DFT results

orthorhombic ScBi3O4Se2 (Amm2, No. 38) was studied in DFT (PBEsol) (remark: doubtful: the cell and its end members may not have kept one structure), where its mixing enthalpy with respect to I4/mmm Bi2O2Se and I4/mmm Sc2O2Se equals 28.25 meV atom⁻¹.